Simulation summary

| formula | theory | remark | result |
|---|---|---|---|
| BeO(10$\bar{1}$0) on top of Ir(100) | r²SCAN+rVV10 | this method missed its lab check | bulk static ε$_{r}$ of the film material along the surface normal 6.71; optical permittivity ε$_{opt}$ of the film material (bulk crystal, along the film normal) 2.95 |
| crystalline Ti$_{3}$Pt on amorphous Al$_{2}$O$_{3}$, interfacial oxygen 2 nm⁻² | r²SCAN | a learned potential made the glass | Φ$_{m}$ of the separated electrode 3.962 eV; work per unit area to separate the interface without relaxation 3.662 J/m² |
| Ba$_{x}$Sr$_{1-x}$HfO$_{3}$ (x = 0.5)–SrHfO$_{3}$ heterointerface, coherently strained to (001)-oriented SrHfO$_{3}$ | a dielectric-dependent hybrid with spin–orbit coupling | this method failed a lab check: barrier for electrons | E$_{c}$(second layer) - E$_{c}$(first layer) 0.375 eV |
| TiSi$_{2}$(111) (C49 type)–V(110) interface | r²SCAN+rVV10 | - | interface spacing 1.64 angstrom |
| CaTe(100)/ZnTe(110) heterostructure | r²SCAN+rVV10 with HSE06 band edges | - | E$_{v}$(film) - E$_{v}$(substrate) -0.01 eV; E$_{c}$(film) - E$_{c}$(substrate) -0.02 eV |
| Cr(110) on VN(001) (rock salt structure) | r²SCAN+rVV10 | - | work of separation 2.65 J/m²; work of adhesion (capped at twice the metal surface energy) 2.65 J/m²; wetting angle θ 99 degrees; interface spacing 1.67 angstrom |
| ferroelectric orthorhombic ZrO$_{2}$(100) on top of WSi$_{2}$(001) | r²SCAN+rVV10 | carriers leaked into the film; this method missed its lab check | film electronic permittivity (out-of-plane) 4.90 |
| Ti$_{3}$AlC(111) on top of Ba$_{3}$As$_{2}$O$_{8}$(0001) | r²SCAN+rVV10 | this method failed a lab check: work of separation | work of separation 2.47 J/m² |
| Pt(100)/1L ZrSe$_{3}$ contact | r²SCAN+rVV10 with HSE06 band edges | the sheet didn't stay whole; this method failed a lab check: a barrier's change between two contacts, against spectra | electron Schottky barrier 0.247 eV; hole Schottky barrier 0.977 eV |
| R3m NiS(02-21) on P41212 SiO2(100) | r²SCAN+rVV10 with HSE06 band edges | this method failed a lab check: a barrier's change between two metals on one substrate | electron Schottky barrier 4.16 eV; hole Schottky barrier 3.40 eV |
| YSb(100) on top of Sr$_{3}$P$_{2}$O$_{8}$(01$\bar{1}$2) | r²SCAN+rVV10 | this method failed a lab check: work of separation | work of separation 0.73 J/m² |
| C(001) (diamond type)–Sr(001) interface | r²SCAN+rVV10 | this method failed its lab check | work of separation 2.00 J/m²; work of adhesion (capped at twice the metal surface energy) 0.84 J/m²; wetting angle θ 0 degrees |